Q: What does PBEsol give for a neutral potassium vacancy in trigonal K2SiH6 (relative to the pure elements, supercell of 54 atoms)?
A: The defect formation energy is 2.84 eV.

Q: What does MACE-MPA-0 (machine-learned potential) give for the neutral helium interstitial in Cr2Ta2C3 (P-1) (relative to the pure elements, supercell of 35 atoms) (remark: doubtful)?
A: The defect formation energy is 0.31 eV.

Task: estimate the MACE-MPA-0 (machine-learned potential) result for a neutral Si vacancy in Cs2SiH6 (Fm-3m) (36-atom cell, from the pure elements) (remark: doubtful).
Answer: defect formation energy 1.46 eV

Q: What does PET-OMat-S (machine-learned potential) give for a neutral bismuth vacancy in a sheet of Bi2Sb2S3Te3 (relative to the pure elements, supercell of 20 atoms)?
A: The defect formation energy is 2.30 eV.

Task: estimate the PBEsol result for a neutral platinum-on-niobium antisite (next to 10 Nb and 4 Pt) in Nb4Pt (Fmmm) (supercell size: 35 atoms, chemical potential limit: Nb-rich).
Answer: defect formation energy 0.51 eV

Task: estimate the PBEsol result for a neutral cadmium vacancy (site 1 of 4) in MgCd2Te3 (Cm) (relative to the pure elements, supercell of 36 atoms) (remark: doubtful).
Answer: defect formation energy 2.67 eV

Q: What does HSE06 give for a neutral gold vacancy (site 2 of 7) in Au13Cu3 (Amm2) (supercell size: 32 atoms, chemical potential limit: Au-rich) (remark: doubtful: it includes the strain energy of another functional's geometry)?
A: The defect formation energy is 0.58 eV.

Q: What does r²SCAN+rVV10 give for a neutral I vacancy in a sheet of Mg2MnI6 (36-atom cell, from the pure elements) (remark: doubtful: it includes the strain energy of another functional's geometry)?
A: The defect formation energy is 3.81 eV.

Q: What does MACE-MPA-0 (machine-learned potential) give for a neutral Ar interstitial in Sc2FeAl4Si2 (I4/mmm) (36-atom cell, from the pure elements)?
A: The defect formation energy is -0.27 eV.

Task: estimate the SevenNet-l3i5 (machine-learned potential) result for a neutral Au vacancy (site 2 of 3) in Sr2Au4AlSn3 (P-4m2) (30-atom cell, from the pure elements).
Answer: defect formation energy 0.58 eV

Task: estimate the r²SCAN+rVV10 result for the neutral nickel interstitial in EuGe2-type BaSi2 (supercell size: 54 atoms, chemical potential limit: Si-rich).
Answer: defect formation energy 0.86 eV

Task: estimate the HSE06 result for a neutral germanium vacancy (site 5 of 6) in SnGe6STe6 (Cm) (relative to the pure elements, supercell of 42 atoms) (remark: doubtful: it includes the strain energy of another functional's geometry).
Answer: defect formation energy 0.38 eV